Computed values

[rev-vdW-DF2] the reaction Ti(N(CH3)2)2(NH)Cl2* → Ti(N(CH3)2)2Cl2* + NH* on N/Ti-terminated TiN(100): Ti-N distance in the transition state (breaking bond) = 3.66 Å, magnitude of the transition state's imaginary frequency (rigid slab) = 119 cm-1, net Bader charge on the adsorbate in the transition state = -1.48 e, zero-point correction to the forward barrier = -0.04 eV
[rev-vdW-DF2] reaction Ti(N(CH3)2)2* → Ti(N(CH3)2)* + N(CH3)2* on Si-terminated C54-TiSi2(111): Ti-N distance in the transition state (breaking bond) = 2.84 Å, magnitude of the transition state's imaginary frequency (rigid slab) = 49 cm-1, net Bader charge on the adsorbate in the transition state = 0.23 e, zero-point correction to the forward barrier = -0.04 eV
[rev-vdW-DF2] reaction Ti(N(CH3)2)* → Ti* + N(CH3)2* on Al-terminated γ-TiAl(110): Ti-N distance in the transition state (breaking bond) = 2.98 Å, magnitude of the transition state's imaginary frequency (rigid slab) = 110 cm-1, net Bader charge on the adsorbate in the transition state = -0.26 e, zero-point correction to the forward barrier = -0.04 eV
[rev-vdW-DF2] reaction Ti(N(CH3)2)4* → Ti(N(CH3)2)3* + N(CH3)2* on Si-terminated TiSi(210) (axes b < c < a) (remark: the barrier may be too low, as DFT didn't follow the whole path): Ti-N distance in the transition state (breaking bond) = 2.72 Å, magnitude of the transition state's imaginary frequency (rigid slab) = 44 cm-1, net Bader charge on the adsorbate in the transition state = -0.21 e, zero-point correction to the forward barrier = 0.02 eV